Computed values

* low-density a-InGaZnO₄ model with ρ = 4.75 g·cm⁻³, Zn atom (bonded to 5 O; 2.75 Å from the defect) at interstitial H (charge +1; as a hydroxyl; nearest metals In at 2.6 Å, In at 2.6 Å, Zn at 2.8 Å, In at 2.8 Å and Zn at 3.0 Å): HSE06 on r²SCAN geometries (remark: such values missed their lab check; a learned potential made the glass) nuclear quadrupole coupling constant C_Q of ⁶⁷Zn -15.3 MHz